Simulation summary

DFT (r2SCAN) run on K3Gd(PO4)2 in P21/m finished: theoretical electronic band gap = 4.5 eV
DFT (r2SCAN) run on Pb3La5P in P6_3/mcm finished: theoretical electronic band gap = 0.0 eV
r2SCAN+rVV10 run on Ni2Sr3Sb4 in C2/m finished: theoretical electronic band gap = 0.0 eV
hybrid DFT (HSE06) run on MgSrCl4 in I4_1/a finished: theoretical electronic band gap = 6.7 eV